| Compound | Symmetry | Method | Volume [Å^3/atom] |
|---|---|---|---|
| BaAl₂Po₄ | I422 | LDA | 35.6 |